clean surface of InGaZnO$_{4}$ in the amorphous phase, surface Zn atom (bonded to 3 O, and to O of the adsorbate; 1.6 Å below the adsorbate-free surface's top heavy atom) beside reacted acetic acid (split into C2H3O2 (on In and Zn) and H (on O)), θ = 0.86 nm⁻² by PBEsol ΔSCF on r²SCAN+rVV10 geometries (remark: its lab check passed, but had no case like this; one small patch, and a learned potential made the glass; its calibration, in a metal, may not carry over; other products may be lower) → Zn 2p3/2 BE (vs. E$_{vac}$ of the adsorbate-free surface, one-point calibration to experiment) 1027.52 eV
hydroxylated (0001) surface of wurtzite ZnO with 5.6 bridging OH groups per nm², surface Zn atom (bonded to 3 O, and to O of the adsorbate; 1.4 Å below the adsorbate-free surface's top heavy atom) beside the adsorbed product of the step OH* + CF3COOH → O2CCF3* + H2O, θ = 0.92 nm⁻² by HSE06 ΔSCF on r²SCAN+rVV10 geometries (remark: its lab check passed, but had no case like this; the slab has an unscreened polarization field; the slab's own field lowers the top's lines by roughly 0.2 eV against the substrate's; its calibration, in a metal, may not carry over; the product may have lower forms) → Zn 2p3/2 BE (vs. E$_{vac}$ of the adsorbate-free surface, one-point calibration to experiment) 1024.28 eV